First-principles data

According to rev-vdW-DF2, ordered Ti2CTe0.5Se1.5 (Amm2, No. 38) has a ΔE_mix vs. I4/mmm Ti2CTe2 and I4/mmm Ti2CSe2 of -2.801 meV per atom.